[ωB97M-V//ωB97X-D3(BJ)] dissociation of SnF₂(NH₂)₂ into SnF(NH₂)₂ and F in the gas phase (remark: not checked against measurements): bond cleavage energy at 0 K = 4.88 eV
[ωB97M-V//ωB97X-D3(BJ)] Ir + SiH₃ dissociation channel of the isolated Ir(SiH₃) molecule (remark: not checked against measurements): bond cleavage energy at 0 K = 3.03 eV
[CCSD(T)//ωB97X-D3(BJ)] gas-phase dissociation HfMe(OMe) → Hf(OMe) + CH3 (remark: not checked against measurements): bond cleavage energy at 0 K = 2.93 eV
[PBE0-D3(BJ)//ωB97X-D3(BJ)] gas-phase dissociation Hthd → (CH3)3CC(OH)CHCO + tBu, parent molecule: 2,2,6,6-tetramethyl-3,5-heptanedione (enol) (remark: not checked against measurements): bond cleavage energy at 0 K = 3.41 eV
[r²SCAN-D4//ωB97X-D3(BJ)] dissociation of GeF₄(NH₃) into GeF₃(NH₃) and F in the gas phase (remark: not checked against measurements): bond cleavage energy at 0 K = 5.26 eV
[r²SCAN-D4//ωB97X-D3(BJ)] dissociation of CoFCl₂ into CoFCl and Cl in the gas phase (remark: not checked against measurements): bond cleavage energy at 0 K = 2.76 eV
[PBE0-D3(BJ)//ωB97X-D3(BJ)] gas-phase dissociation SnH2(OMe) → SnH2 + OCH3 (remark: not checked against measurements): bond cleavage energy at 0 K = 2.09 eV
[ωB97M-V//ωB97X-D3(BJ)] the gas-phase dissociation Cu(OMe) → Cu + OCH3 (remark: not checked against measurements): bond cleavage energy at 0 K = 2.46 eV
[B2GP-PLYP-D3(BJ)//ωB97X-D3(BJ)] the gas-phase dissociation Zn(CF3) → Zn + CF3 (remark: not checked against measurements): bond cleavage energy at 0 K = 0.66 eV
[ωB97M-V//ωB97X-D3(BJ)] dissociation of CHBr₃ into CBr₃ and H in the gas phase (remark: not checked against measurements): bond cleavage energy at 0 K = 3.98 eV
[B2GP-PLYP-D3(BJ)//ωB97X-D3(BJ)] gas-phase dissociation AsMe2Ph → AsMePh + CH3 (remark: not checked against measurements): bond cleavage energy at 0 K = 2.65 eV
[PBE0-D3(BJ)//ωB97X-D3(BJ)] gas-phase dissociation HfCl2(NMe2) → HfCl2 + NMe2 (remark: not checked against measurements): bond cleavage energy at 0 K = 4.10 eV